Calculations on a neutral O interstitial in Hf3TaNb2C6 in P-3m1 (36-atom cell, from the pure elements) with DFT (PBE) yield an energy of formation of 1.3 eV.
Calculations on the neutral H interstitial (H_i) in orthorhombic titanium ruthenium niobium oxide TiRu2NbO8 in Cmmm (24-atom supercell, elemental reference states) with DFT (PBEsol) (remark: doubtful) yield an energy of formation of -0.3 eV.
With DFT (PBE), we obtain for a neutral In vacancy in Y2ScInN4 in I4/mmm (32-atom cell, from the pure elements) an energy of formation of 3.7 eV.
Calculations on a neutral H interstitial in SnGe4 in C2/m (30-atom cell, Ge-rich) with DFT (PBEsol) yield an energy of formation of 1.3 eV.
Calculations on a neutral Cd-on-Zn antisite defect (CdZn) (site 3 of 4) in monoclinic CdZn4S4Se in Cm (30-atom supercell, elemental reference states) with DFT (PBE) yield an energy of formation of 0.4 eV.
With DFT-LDA, we obtain for a neutral missing Se atom (VSe) (site 3 of 3) in trigonal W2SSe3 in P3m1 (24-atom supercell, elemental reference states) (remark: doubtful: it includes the strain energy of another functional's geometry) an energy of formation of 3.1 eV.
With DFT (PBEsol), we obtain for a neutral missing Ni atom (VNi) in trigonal intermetallic Ni2In3 in P-3m1 (supercell of 30 atoms, under nickel-rich conditions) (remark: doubtful) an energy of formation of 0.7 eV.
With MACE-MPA-0 (machine-learned potential), we obtain for a neutral O self-interstitial (O_i) in monoclinic magnesium zinc oxide MgZn2O3 in Cm (36-atom supercell, elemental reference states) an energy of formation of 1.2 eV.
Calculations on a neutral missing S atom (VS) in alpha-MgSO4 (36-atom supercell, elemental reference states) with DFT (PBEsol) yield an energy of formation of 9.2 eV.
Calculations on a neutral Ge vacancy (site 2 of 2) in MgZnGe2Sb4 in I-4 (32-atom cell, from the pure elements) with DFT (PBEsol) (remark: doubtful) yield an energy of formation of 1.2 eV.
With PBE+D3(BJ), we obtain for a neutral Al-on-Sb antisite (site 2 of 2) in GaAlAsSb in Pm (32-atom cell, from the pure elements) (remark: doubtful: it includes the strain energy of another functional's geometry) an energy of formation of 1.9 eV.
Calculations on a neutral missing Mg atom (VMg) (site 1 of 2) in trigonal magnesium cadmium zinc telluride Mg2CdZn3Te6 in P3m1 (36-atom supercell, elemental reference states) with DFT (PBEsol) (remark: doubtful) yield an energy of formation of 3.3 eV.